DFT results

Ir(Me-amd)(CO)2* -> Ir(CH3NC(CH3)NCH2)(CO)2* + H* on Ir(111) with 23.6×10¹⁴ B cm⁻² preadsorbed (1.61 nm² cell, Me-amd: N,N'-dimethylacetamidinate) was studied in optB88-vdW//rev-vdW-DF2 (remark: the same calculation in rev-vdW-DF2 missed its lab check on clean surfaces' barriers; the surface itself rearranges; the layer rearranges into a higher form than its reference, and a lower one may exist; the search may have missed a lower arrangement of the layer; the barrier may be too low, as DFT didn't follow the whole path), where its reaction barrier measured from the adsorbed reactant equals 0.90 eV, its reverse barrier referenced to the products adsorbed separately equals 3.19 eV and its apparent activation barrier, referenced to the gas-phase reactant equals -2.25 eV.
A surface Al atom (bonded to 3 N and F; 1.8 Å below the adsorbate-free surface's top heavy atom; one of 2 alike) beside intact adsorbed HBr on AlN(0001), with three F for every four top Al atoms (coverage 1.00 per nm²) was studied in r2SCAN+rVV10 (remark: the slab has an unscreened polarization field; at best metastable, as a reacted form is lower; a bond of the surface opens), where its shortest Al–N bond length equals 1.87 Å, its longest Al–N bond length equals 1.91 Å and its Al–F bond length equals 1.92 Å.